| Compound | System | Theory | Remark | Tilt of the tails from the surface normal [degrees] |
|---|---|---|---|---|
| bare Pd(111) surface | ordered monolayer of the amine C18H39N (R-NH2 → RNH2*, R = octadecyl), packing density 5.09 molecules/nm², 1 per supercell | rev-vdW-DF2 | this kind of calculation missed its lab check; r2SCAN+rVV10's magnetism here may be an artefact; such tilts were far too large | 32 |
| bare AlN(10-10) | ordered monolayer of the sulfonic acid C6H6O3S (R-SO3H → RSO3* + H*, R = phenyl, H* on a surface anion), 3.24 molecules per nm², 1 per cell | rev-vdW-DF2 | this kind of calculation missed its lab check; such tilts were far too large | 50 |
| uncoated NiAl(110) substrate | ordered monolayer of the phosphonic acid C4H11O3P (R-PO(OH)2 → RPO3H* + ½ H2, R = butyl), packing density 4.33 molecules/nm², 1 per supercell | rev-vdW-DF2 | this kind of calculation missed its lab check; such tilts were far too large | 37 |
| bare Au(111) surface | ordered monolayer of C6H6O (R-OH → RO* + ½ H2, R = phenyl), packing density 3.43 molecules/nm², 1 per supercell | rev-vdW-DF2 | this kind of calculation missed its lab check; such tilts were far too large; without the herringbone reconstruction | 58 |